{"formula": "an O vacancy with added N near the interface of amorphous HfO2 on amorphous In3GaZn2O8", "case": "2.9 Å into the amorphous In3GaZn2O8 from interface 1", "xc": "TASK", "remark": "one site in one model; the glass itself may hold the carrier; includes a wider rearrangement of the stack; the same calculation in HSE06 missed its lab check", "Et − Ev (+3/+2), a-In₃GaZn₂O₈ [eV]": 0.77}
{"formula": "Al_In-H complex near the a-Al₂O₃/a-In₃GaZn₂O₈ interface", "case": "0.1 Å into the amorphous Al2O3 from interface 1", "xc": "TASK", "remark": "one site in one model; one charge is only metastable; the glass itself may hold the carrier; its depth differs with its charge; the same calculation in HSE06 missed its lab check", "Et − Ev (+3/+2), a-In₃GaZn₂O₈ [eV]": -0.24}